DFT results

[DFT (r2SCAN)] monoclinic HfO2 (P21/c), Mg on Hf's site next to S on O's site: association energy (Mg_Hf′′ + S_O^{••••} -> (Mg_Hf–S_O)^{••}, isolated defects minus complex) = 4.09 eV, association energy (Mg_Hf′′ + S_O^{••} -> (Mg_Hf–S_O)^{×}, isolated defects minus complex) = 2.00 eV, association energy (Mg_Hf′′ + S_O^{×} -> (Mg_Hf–S_O)′′, isolated defects minus complex) = 0.92 eV